r²SCAN+U+rVV10 run on NaMnVO₄ (space group Pnma, orthorhombic) finished: density = 3.75 g/cm³, energy above competing phases = -17 meV/atom
r²SCAN+rVV10 run on TlCdCl3 (space group P4/mmm) finished: formation energy = -1.33 eV per atom